First-principles data

Crystal & Symmetry & Theory & Remark & Highest zone-center phonon frequency [cm-1] \\
\hline
Ni2PtSc3 & P4/mmm & DFT-HSE06 & without LO-TO splitting & 282 \\